Simulation summary

Task: estimate the DD-PBE0 result for low-density amorphous InGaZnO4 (mass density 5.24 g/cm³) containing an O_i defect (at a site where it rests at charge 0 as a peroxide ion, with O bonded to Zn at 1.96 Å, Zn at 2.10 Å, In at 2.23 Å, and O bonded to Zn at 2.01 Å, In at 2.32 Å) (remark: a learned potential made the glass; not checked against measurements, and a related check on crystals missed; a single hole may be bound too weakly; one site in one model; a lower form exists).
Answer: E_c − ε(-1/-2) 1.93 eV and ε(-1/-2) − E_v 1.97 eV